Compound, Space group, System, Functional, Remark, Result
D019 Ni3In, -, "substitutional magnesium impurity at the nickel site, 1 in 18", r²SCAN, "doubtful: the average over energy may be far from the value at the Fermi level itself, and can even change the other way", density of states within about 0.4 eV of the Fermi energy 0.878 states/eV per atom
monoclinic Sc6Zn6Sn2Si, "C2/m, monoclinic", -, LDA, -, density of states within about 0.4 eV of the Fermi energy 0.699 states/eV per atom; excess enthalpy over a mechanical mixture of Cmmm Sc2Zn2Sn and Cmmm Sc2Zn2Si 11.95 meV per atom
orthorhombic Ti5Pd, "Cmmm, orthorhombic", "substitutional tungsten impurity at the titanium site (site 3 of 3), 2.22% W", r²SCAN, -, density of states within about 0.4 eV of the Fermi energy 1.288 states/eV per atom
monoclinic ZrFe4Al8, "C2/m, monoclinic", "neutral aluminum vacancy defect (12-fold site), 26-atom cell", HSE06, -, density of states within about 0.4 eV of the Fermi energy 0.342 states/eV per atom; DOS spin polarization near EF -19.36 %; net spin magnetization integrated over the cell 18.22 μB; maximum local spin moment 2.630 μB
MgZr2In, P4/mmm, "Zn substituting for In, 1 in 8", LDA, -, density of states within about 0.4 eV of the Fermi energy 0.840 states/eV per atom
monoclinic Sn8Ge3Si5, "Pm, monoclinic", "substitutional gallium impurity at the tin site (site 2 of 8), 1 in 16", HSE06, -, density of states within about 0.4 eV of the Fermi energy 0.090 states/eV per atom
hexagonal Zr4InN3, "P63/mmc, hexagonal", "neutral nitrogen vacancy defect (site 1 of 2), 48-atom cell", HSE06, -, density of states within about 0.4 eV of the Fermi energy 0.275 states/eV per atom
cubic ZrNi4Ga, "F-43m, cubic", -, AM05, -, density of states within about 0.4 eV of the Fermi energy 0.835 states/eV per atom
monoclinic Cu3V2O8, "P21/c, monoclinic", "substitutional ruthenium impurity at the vanadium site, 1 in 4", GGA-PBEsol, "not the ground state; doubtful: the moment doesn't fit the electron count, so bands are partly filled on this k-mesh", density of states within about 0.4 eV of the Fermi energy 0.352 states/eV per atom; DOS spin polarization near EF -4.94 %; net spin magnetization integrated over the cell 0.777 μB; maximum local spin moment 0.464 μB
trigonal Zr2Pt2Se7Te, "P3m1, trigonal", "substitutional tantalum impurity at the zirconium site (site 1 of 2), 1 in 6", r²SCAN, -, density of states within about 0.4 eV of the Fermi energy 0.235 states/eV per atom
TaMo4S10, Cm, "neutral S vacancy (site 7 of 10), 30-atom cell", r2SCAN+SOC, -, density of states within about 0.4 eV of the Fermi energy 0.181 states/eV per atom
tetragonal HfTiCo2Cu2Al2, "P-4m2, tetragonal", "neutral aluminum-on-copper antisite defect, 32-atom cell", HSE06, -, density of states within about 0.4 eV of the Fermi energy 0.508 states/eV per atom